First-principles data

| formula | symmetry | case | theory | remark | result |
|---|---|---|---|---|---|
| sapphire (Al2O3) | - | defect pair of a carbon-for-oxygen substitution and a gallium-for-aluminum substitution, charge +1, spin 1/2, about C1 symmetry, nucleus: O with 4 Al at 1.83 to 1.99 Å, 2.74 Å from the atom with the most spin | DD-PBE0 on HSE06 geometries | this charge is never the stable one | a_iso(¹⁷O) -9.56 MHz; A_dip(¹⁷O) (A∥ = A_iso + 2A_dip) -3.82 MHz; C_Q(¹⁷O) 2.52 MHz; Voronoi atomic spin population ρ 0.022 electrons |
| MgO | Fm-3m | Sc on Mg's site next to Ti on Mg's site, charge 0, spin 3/2, about C2v symmetry, nucleus: O with 5 Mg at 2.09 to 2.12 Å and 1 Sc at 2.22 Å, 4.59 Å from the atom with the most spin, mean of 2 alike | DD-PBE0 on HSE06 geometries | - | a_iso(¹⁷O) 0.05 MHz; A_dip(¹⁷O) (A∥ = A_iso + 2A_dip) -0.39 MHz; C_Q(¹⁷O) -0.26 MHz; Voronoi atomic spin population ρ 0.013 electrons |
| ferroelectric orthorhombic HfO2 | - | defect pair of an yttrium-for-hafnium substitution and an oxygen-site vacancy, charge +2, spin 1/2, on the O site with 3 Hf at a mean 2.10 Å, about C1 symmetry, nucleus: O with 2 Hf at 2.11 to 2.13 Å, 1 O at 2.30 Å and 1 Y at 2.34 Å, with the most spin | r2SCAN on HSE06 geometries | the electron may be partly the host's own; in a test radical the isotropic part was over 25% off the all-electron value | a_iso(¹⁷O) -80.1 MHz; A_dip(¹⁷O) (A∥ = A_iso + 2A_dip) -82.5 MHz |
| monoclinic ZrO2 | P21/c | tungsten-for-zirconium substitution, charge +1, spin 1/2, about C1 symmetry, nucleus: O with 1 W at 2.04 Å and 3 Zr at 2.19 to 2.33 Å, 2.04 Å from the atom with the most spin | PBEsol on HSE06 geometries | - | a_iso(¹⁷O) 1.48 MHz; A_dip(¹⁷O) (A∥ = A_iso + 2A_dip) -2.99 MHz; C_Q(¹⁷O) -2.09 MHz; Voronoi atomic spin population ρ 0.026 electrons |
| α-quartz SiO2 | P3221 | Bi on Si's site, charge 0, spin 1/2, about C1 symmetry, nucleus: O with 1 Si at 1.62 Å and 1 Bi at 2.07 Å, 3.94 Å from the atom with the most spin | PBEsol on HSE06 geometries | - | a_iso(¹⁷O) -68.4 MHz; A_dip(¹⁷O) (A∥ = A_iso + 2A_dip) -39.0 MHz; C_Q(¹⁷O) -5.46 MHz; Voronoi atomic spin population ρ 0.236 electrons |
| ordered Hf0.5Zr0.5O2 | Pc | defect pair of an aluminum-for-zirconium substitution and a titanium-for-hafnium substitution, polar orthorhombic phase, Hf and Zr in alternate (001) planes, charge -2, spin 1/2, about C1 symmetry, nucleus: O with 1 Ti at 2.02 Å and 2 Zr at 2.03 to 2.15 Å, 2.02 Å from the atom with the most spin | PBEsol on HSE06 geometries | - | a_iso(¹⁷O) 3.88 MHz; A_dip(¹⁷O) (A∥ = A_iso + 2A_dip) -0.46 MHz; C_Q(¹⁷O) 1.37 MHz; Voronoi atomic spin population ρ 0.005 electrons |
| wurtzite ZnO | - | iridium-for-zinc substitution, charge 0, spin 3/2, about C3v symmetry, nucleus: O with 4 Zn at 1.96 to 1.98 Å, 4.94 Å from the atom with the most spin, mean of 3 alike | DD-PBE0 on HSE06 geometries | - | a_iso(¹⁷O) -0.99 MHz; A_dip(¹⁷O) (A∥ = A_iso + 2A_dip) -0.17 MHz; C_Q(¹⁷O) 0.34 MHz; Voronoi atomic spin population ρ 0.002 electrons |
| C-type Y2O3 | - | nickel-for-yttrium substitution, charge 0, spin 1/2, on the Y site with 6 O at a mean 2.28 Å, about Ci symmetry, nucleus: O with 3 Y at 2.20 to 2.25 Å and 1 Ni at 2.33 Å, 2.33 Å from the atom with the most spin, mean of 2 alike | DD-PBE0 on HSE06 geometries | - | a_iso(¹⁷O) -34.5 MHz; A_dip(¹⁷O) (A∥ = A_iso + 2A_dip) -11.0 MHz; C_Q(¹⁷O) -2.39 MHz; Voronoi atomic spin population ρ 0.063 electrons |
| hafnon (HfSiO4) | - | defect pair of a fluorine-for-oxygen substitution and a fluorine-for-oxygen substitution, charge +1, spin 1/2, about C2 symmetry, nucleus: O with 1 Si at 1.63 Å and 2 Hf at 2.13 to 2.24 Å, 3.41 Å from the atom with the most spin, mean of 2 alike | DFT-HSE06 | this charge is never the stable one | a_iso(¹⁷O) -12.3 MHz; A_dip(¹⁷O) (A∥ = A_iso + 2A_dip) -2.44 MHz; C_Q(¹⁷O) -2.57 MHz; quadrupolar asymmetry parameter η_Q 0.89; Voronoi atomic spin population ρ 0.032 electrons; atomic s spin population ρ_s (PAW sphere) 0.001 electrons |
| rutile TiO2 | P42/mnm | Co on Ti's site, charge +2, spin 3/2, about Cs symmetry, nucleus: O with 3 Ti at 1.91 to 2.01 Å, 4.36 Å from the atom with the most spin, mean of 2 alike | DD-PBE0 on HSE06 geometries | a lower, rearranged state exists | a_iso(¹⁷O) -0.96 MHz; A_dip(¹⁷O) (A∥ = A_iso + 2A_dip) -1.10 MHz; C_Q(¹⁷O) 1.46 MHz; Voronoi atomic spin population ρ 0.017 electrons |
| zircon-type ZrSiO4 | - | defect pair of interstitial hydrogen and interstitial hydrogen, charge -1, spin 1/2, about C1 symmetry, nucleus: O with 1 Si at 1.61 Å and 2 Zr at 2.18 to 2.27 Å, 2.27 Å from the atom with the most spin | DFT-HSE06 | this charge is never the stable one | a_iso(¹⁷O) 4.33 MHz; A_dip(¹⁷O) (A∥ = A_iso + 2A_dip) -1.87 MHz; C_Q(¹⁷O) 3.18 MHz; quadrupolar asymmetry parameter η_Q 0.87; Voronoi atomic spin population ρ 0.023 electrons; atomic s spin population ρ_s (PAW sphere) -0.001 electrons |
| hexagonal GeO2 | - | defect pair of an aluminum-for-germanium substitution and a silicon-for-germanium substitution, charge 0, spin 1/2, about C1 symmetry, nucleus: O with 1 Al at 1.72 Å and 1 Ge at 1.72 Å, 2.68 Å from the atom with the most spin | DD-PBE0 on HSE06 geometries | HSE06, which gave the structure, may spread the hole too far | a_iso(¹⁷O) -14.2 MHz; A_dip(¹⁷O) (A∥ = A_iso + 2A_dip) -12.7 MHz; C_Q(¹⁷O) -5.92 MHz; Voronoi atomic spin population ρ 0.071 electrons |
| beta-Ga2O3 | - | defect pair of an iron-for-gallium substitution and a hafnium-for-gallium substitution, charge +1, spin 5/2, on the Ga site with 6 O at a mean 2.00 Å and the Ga site with 6 O at a mean 2.00 Å, about C1 symmetry, nucleus: O with 3 Ga at 1.87 to 2.09 Å and 1 Fe at 2.05 Å, 2.05 Å from the atom with the most spin | DFT-HSE06 | - | a_iso(¹⁷O) -10.6 MHz; A_dip(¹⁷O) (A∥ = A_iso + 2A_dip) -2.90 MHz; C_Q(¹⁷O) -2.55 MHz; quadrupolar asymmetry parameter η_Q 0.29; Voronoi atomic spin population ρ 0.090 electrons; atomic s spin population ρ_s (PAW sphere) 0.006 electrons |
| hexagonal La2O3 | P-3m1 | defect pair of a silicon-for-lanthanum substitution and the oxygen self-interstitial, charge 0, spin 1/2, about C1 symmetry, nucleus: O with 4 La at 2.31 to 2.54 Å, part of the defect, 5.75 Å from the atom with the most spin | DFT-HSE06 | this charge is never the stable one | a_iso(¹⁷O) 0.00 MHz; A_dip(¹⁷O) (A∥ = A_iso + 2A_dip) -0.07 MHz; C_Q(¹⁷O) -1.18 MHz; quadrupolar asymmetry parameter η_Q 0.10; Voronoi atomic spin population ρ 0.000 electrons |
| tetragonal TiSrO3 | I4/mcm | silver-for-titanium substitution, charge -2, spin 1/2, about Ci symmetry, nucleus: O with 1 Ti at 1.80 Å, 1 Ag at 2.15 Å and 3 Sr at 2.53 to 2.98 Å, 2.15 Å from the atom with the most spin, mean of 2 alike | DD-PBE0 on HSE06 geometries | some of the distortion may be the host's own | a_iso(¹⁷O) -42.3 MHz; A_dip(¹⁷O) (A∥ = A_iso + 2A_dip) -11.3 MHz; C_Q(¹⁷O) -1.89 MHz; Voronoi atomic spin population ρ 0.066 electrons |